hexagonal GaN, Al_Ga-Mn_Ga associate, charge -1, spin 5/2, about C1 symmetry, nucleus: Ga with 4 N at 1.91 to 1.96 Å, 3.19 Å from the atom with the most spin
functional: HSE06
remark: the isotropic part lacks core polarization
isotropic hyperfine parameter a(⁶⁹Ga): 8.63 MHz
dipolar hyperfine coupling T(⁶⁹Ga) (A∥ = A_iso + 2T): 0.60 MHz

β-Ga2O3 (space group C2/m), W_Ga, charge 0, spin 3/2, on the Ga site with 6 O at a mean 2.00 Å, about Cs symmetry, nucleus: Ga with 4 O at 1.83 to 1.87 Å, 3.43 Å from the atom with the most spin, mean of 2 alike
functional: r2SCAN on HSE06 geometries
remark: the isotropic part lacks core polarization; in a test radical the isotropic part was over 25% off the all-electron value
isotropic hyperfine parameter a(⁶⁹Ga): 14.9 MHz
dipolar hyperfine coupling T(⁶⁹Ga) (A∥ = A_iso + 2T): 0.61 MHz